Calculated properties

GGA-PBEsol gives a neutral Ag vacancy (site 5 of 5) in Ag12Zn3Al (P4/mmm) (32-atom cell, from the pure elements) an E_f of 0.80 eV.

HSE predicts that a neutral Se vacancy defect (VSe) (next to 2 Cd, 2 Pb and 2 Sn) in triclinic Pb₃CdSn₂Se₆ (P1) (24 atoms per supercell, pure elements as reference) has an E_f of 2.07 eV.

SevenNet-l3i5 (machine-learned potential) gives a neutral Se-on-Te antisite defect (SeTe) (site 4 of 4) in orthorhombic Hg₃Zn₂SeTe₄ (Imm2) (30 atoms per supercell, pure elements as reference) an E_f of -0.18 eV.

HSE gives a neutral Sb-on-In antisite defect (SbIn) in orthorhombic InGa₂AlSb₄ (Amm2) (32 atoms per supercell, pure elements as reference) (remark: doubtful: it includes the strain energy of another functional's geometry) an E_f of 2.06 eV.

r2SCAN+SOC gives a neutral Si vacancy defect (VSi) (4-fold site) in tetragonal SrRuSi₃ (I4mm) (25 atoms per supercell, pure elements as reference) (remark: doubtful: it includes the strain energy of another functional's geometry) an E_f of 2.01 eV.

BEEF-vdW gives a neutral Se-on-S antisite defect (SeS) (site 2 of 2) in triclinic Pb₈S₄Se₃Te (P-1) (32 atoms per supercell, pure elements as reference) (remark: doubtful: it includes the strain energy of another functional's geometry) an E_f of 0.18 eV.

r²SCAN gives a neutral Pd vacancy (site 2 of 5) in CrPd14Ga (P4/mmm) (32-atom cell, from the pure elements) an E_f of 1.29 eV.

r²SCAN gives a neutral Ca vacancy defect (VCa) in tetragonal CaRu₂P₂ (I4/mmm) (25 atoms per supercell, pure elements as reference) an E_f of 3.21 eV.

r²SCAN predicts that a neutral Pb vacancy (site 6 of 7) in Pb7SnSe3Te5 (P1) (32-atom cell, from the pure elements) has an E_f of 1.77 eV.

GGA-PBEsol predicts that a neutral Hf vacancy defect (VHf) in tetragonal HfAuAg (I4mm) (27 atoms per supercell, pure elements as reference) has an E_f of 1.26 eV.

GGA-PBEsol predicts that a neutral Se vacancy defect (VSe) in orthorhombic Sr₃SSe₂ (Immm) (30 atoms per supercell, pure elements as reference) has an E_f of 4.55 eV.

optB88-vdW predicts that a neutral La-on-In antisite defect (LaIn) (11-fold site) in tetragonal LaRuIn₅ (P4/mmm) (28 atoms per supercell, pure elements as reference) (remark: doubtful: it includes the strain energy of another functional's geometry) has an E_f of 0.25 eV.

rSCAN predicts that a neutral Sb-on-In antisite defect (SbIn) (site 5 of 6) in trigonal In₆P₄AsSb (P3m1) (36 atoms per supercell, pure elements as reference) (remark: doubtful: it includes the strain energy of another functional's geometry) has an E_f of 2.13 eV.

r2SCAN-L gives a neutral native La interstitial (Laᵢ) in hexagonal BaLaTe₂ (P6₃/mmc) (32 atoms per supercell, pure elements as reference) (remark: doubtful: it includes the strain energy of another functional's geometry) an E_f of 3.18 eV.

MS0 predicts that a neutral In vacancy defect (VIn) (site 2 of 2) in monoclinic Y₃Sc₃In₂N₈ (P2/m) (32 atoms per supercell, pure elements as reference) (remark: doubtful: it includes the strain energy of another functional's geometry) has an E_f of 5.26 eV.

MACE-MPA-0 (machine-learned potential) gives a neutral Ir-on-Zn antisite in SrIrCuZn (R3m) (32-atom cell, from the pure elements) an E_f of 0.24 eV.

GGA-PBEsol predicts that a neutral H vacancy (site 2 of 3) in Rb4KH5 (R-3m) (40-atom cell, from the pure elements) has an E_f of 0.94 eV.

HSE predicts that a neutral S vacancy defect (VS) in orthorhombic Cd₂OS (Pnma) (32 atoms per supercell, pure elements as reference) (remark: doubtful: it includes the strain energy of another functional's geometry) has an E_f of 2.14 eV.

r2SCAN+D3(BJ) gives a neutral Zr vacancy defect (VZr) (next to 6 Te) in trigonal Zr₃Se₂Te₄ (P-3m1) (36 atoms per supercell, pure elements as reference) an E_f of 5.46 eV.

rVV10 predicts that a neutral Ni-on-As antisite defect (NiAs) in cubic NiAsS (P2₁3) (24 atoms per supercell, pure elements as reference) (remark: doubtful: it includes the strain energy of another functional's geometry) has an E_f of 1.31 eV.

GGA-PBEsol predicts that a neutral Nb vacancy defect (VNb) in cubic TiNbZn₄ (F-43m) (24 atoms per supercell, pure elements as reference) has an E_f of 1.90 eV.

rev-vdW-DF2 predicts that a neutral Se vacancy defect (VSe) (site 5 of 8) in triclinic ZrSn₄S₂Se₈ (P1) (30 atoms per supercell, pure elements as reference) (remark: doubtful: it includes the strain energy of another functional's geometry) has an E_f of 1.92 eV.

r²SCAN predicts that a neutral Sb-on-Ga antisite defect (SbGa) in orthorhombic Hf₅Ga₂Sb (Fmmm) (32 atoms per supercell, pure elements as reference) has an E_f of -0.24 eV.

HSE predicts that a neutral native P interstitial (Pᵢ) in monoclinic In₄Al₂NP₅ (Pm) (24 atoms per supercell, pure elements as reference) (remark: doubtful: it includes the strain energy of another functional's geometry) has an E_f of 1.92 eV.